Calculated properties

formula	space group	system	theory	result
Mn₃WSe₆	R3, No. 146	-	r2SCAN	net spin moment 0.50 Bohr magnetons per atom
Hf₈Si(CN₂)₃N₁₀	P-3m1, No. 164	start: r²SCAN	GW (G0W0@r2SCAN)	theoretical energy band gap 2.61 eV
(013)-oriented Ho₃Te₂ surface	Pnma, No. 62	-	r2SCAN	work function 3.12 eV
Y₂Ag₇	Cmcm, No. 63	-	r2SCAN	net spin moment 0.00 Bohr magnetons per atom